Calculated properties

| compound | case | functional | remark | ΔE_seg for the lowest-energy segregation site, bulk TiSi₂ substitutional reference (negative = attractive) [eV] |
|---|---|---|---|---|
| Sb on the Si site at the (131) twin boundary in C54 TiSi₂ | 1 solute atom per 0.73 nm², axes chosen with a < b < c | r2SCAN | not checked against measurements | 0.01 |